Computed values

compound & symmetry & method & result & measured \\
\hline
orthorhombic TiPtSi$_2$ & Pmn2$_1$ & MACE-MPA-0 (machine-learned potential) & shear modulus (Hill average) 24.48 GPa; Young's modulus (Hill average) 69.57 GPa & - \\
monoclinic ZrHf$_3$N$_4$ & C2/m & MACE-MPA-0 (machine-learned potential) & shear modulus (Hill average) 129.4 GPa; Young's modulus (Hill average) 335.1 GPa; highest zone-centre vibration of the computed cell 471.1 cm⁻¹; Poisson's ratio (Hill average) 0.294; longitudinal speed of sound in a polycrystal 6.079 km/s; transverse speed of sound in a polycrystal 3.283 km/s & - \\
orthorhombic In$_3$Ga$_2$P$_3$As$_2$ & Imm2 & SevenNet-0 (machine-learned potential) & shear modulus (Hill average) 25.17 GPa; Young's modulus (Hill average) 65.61 GPa & - \\
cubic Zr$_4$CN$_3$ & Pm-3m & MACE-MPA-0 (machine-learned potential) & shear modulus (Hill average) 156.9 GPa; Young's modulus (Hill average) 388.2 GPa; energy of mixing from ZrN and ZrC in the Fm-3m structure -54.84 meV/atom & - \\
rhombohedral In$_2$ScAlO$_6$ & R3 & MACE-MPA-0 (machine-learned potential) & shear modulus (Hill average) 80.76 GPa; Young's modulus (Hill average) 209.1 GPa; elastic constant C11 307.3 GPa; elastic constant C12 139.6 GPa; elastic constant C13 102.9 GPa; elastic constant C33 241.7 GPa & - \\
double perovskite barium magnesium tungstate & - & PET-MAD-S 1.6 (machine-learned potential) & shear modulus (Hill average) 83.18 GPa; Young's modulus (Hill average) 205.2 GPa; elastic constant C11 214.8 GPa; elastic constant C12 85.17 GPa; elastic constant C44 98.26 GPa & - \\
monoclinic Pt$_6$NiPdSi$_8$ & Cm & PET-OMat-S (machine-learned potential) & shear modulus (Hill average) 63.20 GPa; Young's modulus (Hill average) 168.4 GPa; highest zone-centre vibration of the computed cell 415.9 cm⁻¹; energy of mixing from Pt3NiSi4 and Pt3PdSi4 in the Pm structure 2.008 meV/atom & - \\
rock-salt zinc oxide & - & DFT (r2SCAN) & shear modulus (Hill average) 74.66 GPa; Young's modulus (Hill average) 198.4 GPa; elastic constant C11 261.9 GPa; elastic constant C12 158.6 GPa; elastic constant C44 95.58 GPa; Poisson's ratio (Hill average) 0.329 & ZnO (P63mc): Poisson's ratio = 0.34; ZnO (hexagonal, P63mc): Young's modulus = 122 GPa (polycrystal, 293 K); ZnO (wurtzite, P63mc): shear modulus = 45 GPa \\
monoclinic Ag$_3$Cu$_3$Sn$_2$ & Pm & SevenNet-0 (machine-learned potential) & shear modulus (Hill average) 12.49 GPa; Young's modulus (Hill average) 35.72 GPa; Poisson's ratio (Hill average) 0.430 & - \\
monoclinic Cu$_3$In$_2$AlO$_6$ & C2/m & DFT (PBEsol) & shear modulus (Hill average) 47.12 GPa; Young's modulus (Hill average) 127.8 GPa; Poisson's ratio (Hill average) 0.356; longitudinal speed of sound in a polycrystal 5.886 km/s; transverse speed of sound in a polycrystal 2.784 km/s & - \\
hexagonal TiNbN$_2$ & P-6m2 & MACE-MPA-0 (machine-learned potential) & shear modulus (Hill average) 139.4 GPa; Young's modulus (Hill average) 366.1 GPa; elastic constant C11 590.6 GPa; elastic constant C12 193.8 GPa; elastic constant C13 167.9 GPa; elastic constant C33 693.7 GPa & - \\
orthorhombic Ti$_2$N$_2$O & Cmc2$_1$ & DFT (PBEsol) & shear modulus (Hill average) 27.99 GPa; Young's modulus (Hill average) 76.90 GPa; Poisson's ratio (Hill average) 0.374; longitudinal speed of sound in a polycrystal 6.971 km/s; transverse speed of sound in a polycrystal 3.130 km/s & - \\